First-principles data

monoclinic HfZrTi$_2$Si$_2$ (space group Cm, #8) | GGA-PBEsol | ρ(300 K) 27.4 μΩ-cm
orthorhombic Ta$_2$IrCo$_5$ (space group Amm2, #38) | r²SCAN | ρ(300 K) 14.0 μΩ-cm